Task: estimate the r²SCAN+rVV10 result for TiO2 (anatase, 16 f.u.) with In on 1 of the Ti sites and 1 H in interstitial positions (configuration: lowest-energy found, stress: none, space group: Pm) (remark: not checked against measurements).
Answer: effective coordination number of In 5.8, largest displacement of In from its ideal site 0.03 Å, largest displacement of O from its ideal site 0.39 Å, mean bond length of H 0.976 Å, shortest bond of H 0.976 Å and effective coordination number of H 1